DFT results

Compound & Space group & Case & Method & Result & observed \\
\hline
SrCu2GeS4 & I-42m & (001) surface & HSE06, as a correction to r2SCAN+rVV10 & ionization energy I from DFT-HSE06 5.56 eV; electron affinity χ of the lowest-energy surface calculated with HSE06 3.72 eV & - \\
(100) cubic PbTiO₃ surface & #221 & - & r2SCAN & ionization energy 5.60 eV & PbTiO3 (P4mm): ionisation energy = 6.9 eV (valence band maximum relative to vacuum) \\
LiBe₄P₃ & #166 & - & r2SCAN & volume 13.3 Å³ per atom & - \\
CoBeSi₂P₄ & #82 & - & r2SCAN & magnetic moment per atom 0.38 μB/atom & - \\